formula	symmetry	method	result
Y<sub>8</sub>AsP<sub>3</sub>S<sub>4</sub>	R-3m	r2SCAN meta-GGA	distance between the nearest yttrium and phosphorus atoms 2.78 Å; distance between the nearest yttrium and sulfur atoms 2.81 Å; distance between the nearest yttrium and arsenic atoms 2.82 Å
intermetallic CaZnAl<sub>2</sub>	Cmcm	r2SCAN meta-GGA	distance between the nearest zinc and aluminum atoms 2.58 Å; distance between the nearest calcium and zinc atoms 3.08 Å